Simulation summary

the Ti₂Ni₂AlBi(110) surface [I-42d, #122] (10.3 Å thick) was studied in SOGGA, where its surface energy per unit area equals 2.0 J/m^2.